Simulation summary

Formula  Case  Theory  Remark  Result
a-HfO₂ with an OH site density of 6.7 sites/nm²  reaction [C6H6N]* + ZrCl4 → Cl* + [C6H6N]ZrCl3 at a full inhibitor layer of aniline (bound by aniline + OH* → C6H6N* + H2O; 4.2 per nm²), less one molecule per cell,, 1.19 nm² slab cell, gas phase at 10 Pa  transition-state theory on optB88-vdW//r2SCAN+rVV10  not checked against measurements; from a constrained structure, not a true saddle; one patch of a glass that a learned potential made; the constraint may raise the top; the products lie above the transition state; with estimated vibrations  lg(k/s⁻¹) for the reaction starting from the adsorbed state, 250 °C 0.7
bare TiN(100)  reaction MoO2Cl2 → MoO2Cl* + Cl* at a full inhibitor layer of pyridine (bound by pyridine → C5H4N* + ½ H2; 4.5 per nm²), 1.78 nm² cell, gas at 10 Pa  transition-state theory on optB88-vdW//r2SCAN+rVV10  not checked against measurements; from a constrained structure, not a true saddle; the adsorbed precursor is ionized, so this holds only at about one per cell; the top may be a constrained point on the way into the layer; with estimated vibrations  lg(k/s⁻¹) for the reaction starting from the adsorbed state, 400 °C 5.4; log10(r_fwd / s⁻¹) per site at 400 °C, reverse reaction neglected 0.6
SiO₂(101) (α-cristobalite, 4.9 surface Cl/nm²)  reaction Cl* + RuO4 → RuO4Cl* (bound by one of its O in the place of that Cl), lateral cell area: 1.63 nm²  optB88-vdW//r2SCAN+rVV10  not checked against measurements  reaction energy from the separated reactants to the adsorbed products 0.15 eV